Task: estimate the ωB97X-D3(BJ) result for gaseous Te(SiMe3)F⁻ (doublet, rearranged, anion of: fluoro(trimethylsilyl)tellurium).
Answer: zero-point vibrational energy (ZPVE) 3.076 eV

Task: estimate the ωB97X-D3(BJ) result for gaseous As(CF3)3⁻ (doublet, anion of: tris(trifluoromethyl)arsine).
Answer: zero-point vibrational energy (ZPVE) 1.093 eV

Task: estimate the ωB97X-D3(BJ) result for gaseous Ir(C5Me5)(CO)2⁺ (doublet, cation of: dicarbonyl(pentamethylcyclopentadienyl)iridium).
Answer: zero-point vibrational energy (ZPVE) 6.572 eV

Task: estimate the ωB97X-D3(BJ) result for gaseous Ti(MeCp)I3 (name: triiodo(methylcyclopentadienyl)titanium).
Answer: zero-point vibrational energy (ZPVE) 3.178 eV

Q: What does ωB97X-D3(BJ) give for gaseous GeCl2(OMe2)⁺ (doublet, cation of: dichloro(dimethyl ether)germanium)?
A: The zero-point vibrational energy (ZPVE) is 2.330 eV.

Q: What does ωB97X-D3(BJ) give for gaseous CO⁺ (doublet, cation of: carbon monoxide)?
A: The zero-point vibrational energy (ZPVE) is 0.144 eV and the vibrational frequency (harmonic) is 2324 1/cm.

Task: estimate the ωB97X-D3(BJ) result for gaseous Si(vinyl)3⁻ (singlet, anion of: trivinylsilicon).
Answer: zero-point vibrational energy (ZPVE) 3.431 eV

Task: estimate the ωB97X-D3(BJ) result for gaseous SeO2Br (name: bromodioxoselenium).
Answer: zero-point vibrational energy (ZPVE) 0.182 eV

Task: estimate the ωB97X-D3(BJ) result for gaseous RhF2⁺ (triplet, cation of: rhodium difluoride).
Answer: zero-point vibrational energy (ZPVE) 0.123 eV

Task: estimate the ωB97X-D3(BJ) result for gaseous SnEtCl3⁺ (doublet, cation of: trichloro(ethyl)tin).
Answer: zero-point vibrational energy (ZPVE) 1.821 eV

Q: What does ωB97X-D3(BJ) give for gaseous AlH(OH2)⁻ (doublet, in loosely held pieces, anion of: aquahydridoaluminium)?
A: The zero-point vibrational energy (ZPVE) is 0.751 eV, the minimum harmonic frequency ω_min is 96 1/cm and the harmonic wavenumber of the highest-frequency mode is 3814 1/cm.

Task: estimate the ωB97X-D3(BJ) result for gaseous SnCl2Br2⁺ (doublet, cation of: dibromodichlorotin).
Answer: zero-point vibrational energy (ZPVE) 0.114 eV, minimum harmonic frequency ω_min 63 1/cm and harmonic wavenumber of the highest-frequency mode 469 1/cm